gaseous PtI2, name: platinum diiodide / r²SCAN-D4//ωB97X-D3(BJ) (remark: the singlet is spin-contaminated, so the true gap is probably about twice this) / singlet energy relative to the triplet (without ZPE): 0.19 eV
amorphous SiO2 slab bearing 4.1 OH per square nanometer of surface, band of the bend of OH bonded to Si (mixed with the Si-O stretch of OH bonded to Si; motion of the slab's own bonds; one mode per cell) at the reacting site after the step O-H* + SiCl4 → O-SiCl3* + HCl, 1.5 nm² supercell / r²SCAN+rVV10 (remark: not checked against measurements; one small patch, and a learned potential made the glass; the product may have lower forms; less sure, as it couples to atoms that were held) / infrared band strength per cell for out-of-plane polarisation: 0.0 km/mol
pair of neutral Li and Zr atoms in vacuum, lowest state found, classical two-body scattering using the repulsive portion of V(R), COM collision energy / scalar-relativistic LDA (remark: not checked against measurements) / momentum transfer cross-section σ_mt at a collision energy of 100 eV: 2.01 Å² / momentum transfer cross-section σ_mt at a collision energy of 300 eV: 1.02 Å² / momentum transfer cross-section σ_mt at a collision energy of 1000 eV: 0.432 Å² / momentum transfer cross-section σ_mt at a collision energy of 3000 eV: 0.159 Å²
isolated slab with 4 metal-atom layers built from bulk non-polar Pbcn HfO2 in the (100) orientation, Miller indices referred to a 4.9 × 5.7 × 5.2 Å cell, clean surface / r²SCAN+rVV10 (remark: not checked against measurements) / out-of-plane distance between metal-ion layers 1 and 2, numbered from each free surface and averaged over the two: 2.431 Å / out-of-plane distance between metal-ion layers 2 and 3, numbered from each free surface and averaged over the two: 2.456 Å
Zr impurity at the Σ7 (21-30)[0001] symmetric tilt grain boundary in hexagonal close-packed Ru, substitutional at a Ru site 2.7 Å from the GB plane, one solute per 0.61 nm² / r²SCAN (remark: this method missed its lab check) / solute segregation energy, referenced to a substitutional site in bulk Ru (negative values favour segregation): -1.29 eV
CH3C(CH2)(CH3)NH2 on N/Ti-terminated TiN(100) / r²SCAN+rVV10//rev-vdW-DF2 (remark: the same calculation in rev-vdW-DF2 missed its lab check) / formation energy relative to CH4(g), NH3(g) and H2(g): 2.29 eV
2H-MoSe2 (space group P63/mmc) with Ta replacing 2% of the Mo atoms (3.2×10²⁰ cm⁻³), layered bulk, neutral dopants in a periodic supercell, undoped r2SCAN+rVV10 lattice parameters, without SOC / TASK on r²SCAN+rVV10 geometries (remark: the same calculation in HSE06 missed its lab check) / optical effective mass of holes m*_opt: 0.947 m0 / ω_p (unscreened): 0.686 eV
SiC in P63mc, single Shockley stacking fault (1,3) on (0001), 4H polytype, Zhdanov numbers counted towards the Si face / LDA on r²SCAN geometries / electron potential-energy step across the fault, towards the cation face: -0.001 eV
gas-phase reaction cyclo[C(CH2CH3)CH2CH2CHCHCH] → cyclo[C(CH2)CH2CH2CHCHCH] + CH3 / ωB97M(2)//PBE0-D3(BJ) / enthalpy of reaction at 298 K: 294.0 kJ mol⁻¹
zinc-blende GaP, H–H complex (H(i)–H(i)), energetically preferred configuration in each charge state / HSE (remark: not checked against measurements) / relaxation volume of the defect with charge 0: 5.7 Å^3 / lowest (most negative or least positive) strain derivative of the formation energy among defect orientations, (001) biaxial tension, q = 0: -45 meV/% / maximum dE_f/dε over defect orientations for biaxial tensile strain in the (001) plane, charge state 0: -31 meV/% / rate of change of the formation energy with uniaxial-stress tensile strain along [110], q = 0, lowest value over orientations: -22 meV/% / strain sensitivity of the defect formation energy under [110] uniaxial tensile stress, signed maximum over orientations (q = 0): -15 meV/%
amorphous Si3N4 with 4.3 NH2 and 4.3 NH per nm², reaction N-H* + Hf(MeCp)2Me2 → N-Hf(MeCp)Me2* + MeCpH (Hf(MeCp)2Me2 = dimethylbis(methylcyclopentadienyl)hafnium), 2.33 nm² cell / r²SCAN+rVV10 (remark: not checked against measurements; its edge-sharing tetrahedra may be unusually reactive; one patch of a glass that a learned potential made; the slab has a lower form) / adsorbed-product state energy with respect to the isolated reactants: -0.20 eV / ΔE, separated reactants → separated products: 0.38 eV / energy of desorption of the volatile product: 0.58 eV
gas-phase dissociative electron attachment e⁻ + Al(NEt2) → Al + NEt2⁻ / PBE0-D3(BJ)//ωB97X-D3(BJ) (remark: not checked against measurements) / thermochemical threshold at 0 K: 2.97 eV
pair of neutral Rb and Nb atoms in vacuum, lowest state identified, spin-unrestricted SCF / scalar-relativistic PBE0 (remark: unlike r2SCAN's) / net unpaired electron count at an internuclear distance of 0.3 Å: 0.00
pair of neutral B and V atoms in vacuum, state: lowest found, energy reference: free atoms / scalar-relativistic r²SCAN (remark: not checked against measurements) / interaction energy at a separation of 0.1 Å: 8467.3 eV / interaction energy at a separation of 0.125 Å: 5947.0 eV / interaction energy at a separation of 0.15 Å: 4387.1 eV / interaction energy at a separation of 0.2 Å: 2588.1 eV / interaction energy at a separation of 0.25 Å: 1622.5 eV / interaction energy at a separation of 0.3 Å: 1066.6 eV
AlF2* dissociation to AlF* + F* on the CoAl(110) surface exposing both Al and Co / optB88-vdW//rev-vdW-DF2 (remark: the same calculation in rev-vdW-DF2 missed its lab check) / barrier height from the adsorbed reactant to the transition state: 0.67 eV
amorphous In-Zn oxide (In:Zn = 1:1), O atom (bonded to 2 In and 1 Zn; to 3 In and 1 Zn without the defect; 2.17 Å from the defect) at an O vacancy (charge +2; the missing O was bonded to 3 In and 1 Zn; nearest metals Zn at 2.1 Å, In at 2.4 Å, In at 2.6 Å, In at 2.7 Å and Zn at 2.8 Å) / r²SCAN (remark: such values missed their lab check; a learned potential made the glass) / NQCC C_Q for ¹⁷O: 5.51 MHz / quadrupolar asymmetry parameter η_Q: 0.58
amorphous InGaZnO4 (a-InGaZnO4), O atom (bonded to 1 In and 2 Ga; to 1 In, 2 Ga and 1 Zn without the defect; 3.87 Å from the defect) at interstitial H (charge -1; as a hydroxyl; nearest metals Zn at 2.4 Å, Ga at 2.5 Å, Ga at 2.5 Å, In at 2.7 Å and Zn at 3.2 Å) / r²SCAN (remark: such values missed their lab check; a learned potential made the glass; metals trap two of the electrons, and in HSE06 such forms are almost never as stable as charge +1; includes a lasting rearrangement of the glass) / NQCC C_Q for ¹⁷O: 4.16 MHz / quadrupolar asymmetry parameter η_Q: 0.48
gas-phase dissociation MoCl2(OMe)⁻ → MoCl2 + OCH3⁻ / ωB97M-V//ωB97X-D3(BJ) (remark: not checked against measurements) / reaction energy for dissociation at 0 K: 4.05 eV
Si(100)-(2×1) passivated with one Cl per dimer atom (two per dimer), etch step (*Si)2(*SiCl)SiCl + HCl(g) → (*Si)(*SiCl)SiCl2 + *SiH (HCl breaking the Si-Si back bond), surface unit cell of 1.18 nm² / r²SCAN+rVV10 / Si-Cl separation at the saddle point (bond formed in the reaction): 2.91 Å / Si-H separation at the saddle point (bond formed in the reaction): 1.70 Å / Cl-H separation at the saddle point (bond broken in the reaction): 1.81 Å / Si···Si separation in the transition state, a bond that is broken: 2.71 Å / lower bound on the imaginary-mode wavenumber of the transition state: 486 1/cm
amorphous InGaZnO_x (In/Ga/Zn molar ratio 1/1/2), O atom (bonded to 1 In, 1 Ga and 1 Zn; 3.68 Å from the defect) at interstitial H (charge +1; as a hydroxyl; nearest metals Zn at 2.2 Å, Zn at 2.4 Å, Zn at 2.5 Å, Ga at 2.5 Å and In at 2.7 Å) / r²SCAN (remark: not checked against measurements; a learned potential made the glass; without the cell's charged background, about 0.2 eV higher per unit of positive charge; with the core hole its sign may differ) / initial-state O 1s core-level shift (CLS) from the mean O binding energy in the defect-free film: -0.17 eV / O 1s binding energy shift in the initial-state approximation, relative to the same atom without the defect: 0.13 eV
dissociation of adsorbed AlHCl into AlCl* and H* on Al-terminated RuAl(100) / RPBE//rev-vdW-DF2 (remark: this method puts whole depositions too far uphill) / reaction energy with each species adsorbed separately: 0.54 eV
Rh interstitial in a-Al2O3, for q = +3, averaged over cells with only the lowest-energy site of each counted / r²SCAN (remark: a learned potential made the glass) / net atomic charge of Rh from Bader analysis: 1.29 e / total magnetisation: 0 Bohr magnetons
the reaction CoI* → Co* + I* on Co/Si-terminated CoSi(100) / RPBE//rev-vdW-DF2 / barrier height from the adsorbed reactant to the transition state: 0.78 eV
gaseous AlCl(NH2)2⁺, doublet, cation of: diamidochloroaluminium / ωB97X-D3(BJ) / Al–Cl distance: 2.034 Å / shortest central atom–ligand distance d(Al–N): 1.732 Å / longest centre–ligand distance r_max(Al–N): 1.937 Å / smallest Cl–Al–N bond angle: 111 deg / largest chlorine–aluminum–nitrogen bond angle: 141 deg / N–Al–N angle: 108 deg
wz-AlN:Zn,Ti with 12.5% Zn and 12.5% Ti as percentages of all cation sites, 0 GPa, Al36Zn6Ti6N48 quasirandom supercell, single configuration / GGA-PBEsol / piezoelectrically stiffened longitudinal sound velocity along the c axis: 9.11 km s⁻¹
gas-phase reaction SiH3F → SiH2F + H / CCSD(T)//PBE0-D3(BJ) / reaction enthalpy for bond cleavage at 298 K: 394.9 kJ mol⁻¹
dissociative electron attachment to gas-phase W(O)H2 yielding H⁻ and W(O)H / CCSD(T)//ωB97X-D3(BJ) (remark: not checked against measurements; some of this molecule's thresholds have a large triples correction) / thermochemical threshold at 0 K: 2.59 eV
clean MgO(100) surface, Cl atom (bonded to Mo, and to Mg of the surface) of intact adsorbed MoO2Cl2, surface coverage 0.71 nm⁻² / HSE06 ΔSCF on r²SCAN+rVV10 geometries (remark: its lab check passed, but had no case like this; a bond of the surface opens) / Cl 2p3/2 core-level binding energy (CLBE, from the surface's pre-adsorption vacuum level, aligned to one measured peak): 203.26 eV
I transfer to the surface (SiH3I* → SiH3* + I*) on the Si-terminated C54-TiSi2(111) slab with a preadsorbed Si adlayer of 15.4 atoms nm⁻², 1.36 nm² surface supercell / rev-vdW-DF2 (remark: the surface itself rearranges; the layer is metastable) / d_TS(Si-I), breaking bond: 2.68 Å / TS imaginary mode frequency with a frozen slab (absolute value): 134 1/cm / net charge on the adsorbate at the saddle point (Bader partitioning): -0.01 e / ZPE correction to the forward barrier: -0.03 eV
wurtzite InN in P63mc, Zn on In's site, charge -1, no free-carrier scattering, 1e20 defects/cm³ / HSE06 (partly with r²SCAN force constants) + T-matrix and Boltzmann transport (remark: the same calculation in r2SCAN missed its lab check on dopants that give free carriers; the defect's scattering is probably a little low) / mode-averaged phonon-defect scattering rate at 0.5 THz with only the interatomic force constants (IFCs) perturbed: 0.0019 ns⁻¹ / mode-averaged phonon-defect scattering rate at 1 THz with only the interatomic force constants (IFCs) perturbed: 0.040 ns⁻¹ / mode-averaged phonon-defect scattering rate at 1.5 THz with only the interatomic force constants (IFCs) perturbed: 0.26 ns⁻¹ / mode-averaged phonon-defect scattering rate at 2 THz with only the interatomic force constants (IFCs) perturbed: 1.0 ns⁻¹ / mode-averaged phonon-defect scattering rate at 3 THz with only the interatomic force constants (IFCs) perturbed: 15 ns⁻¹ / mode-averaged phonon-defect scattering rate at 4 THz with only the interatomic force constants (IFCs) perturbed: 21 ns⁻¹
gaseous BiH2(OSiMe3) / PBE0-D3(BJ) / μ: 1.77 D / highest occupied molecular orbital (HOMO) energy: -7.54 eV / theoretical HOMO–LUMO gap: 6.32 eV / zero-point vibrational energy (ZPVE): 334.3 kJ mol⁻¹ / standard molar entropy at 298 K: 448 J/(mol K) / harmonic frequency of the strongest IR band: 934 1/cm
MoCl5 adsorbed on the clean Co(0001) surface, undissociated, 1.19 molecules/nm² / vdW-DF2 (remark: at best metastable, as a reacted form is lower in r2SCAN+rVV10) / shortest Mo_ads–Co_surf bond distance: 2.44 Å